DFT results

Q: What does GFN1-xTB (tight binding) give for Cu2HgBr3I (P1)?
A: The G_VRH is 8.78 GPa, the polycrystalline Young's modulus (Hill) is 22.74 GPa, the ν (Hill average) is 0.295, the longitudinal sound speed in the polycrystalline material is 2.345 km/s, the v_t (polycrystal) is 1.265 km/s and the Debye temperature Θ_D from the average sound velocity is 135.3 K.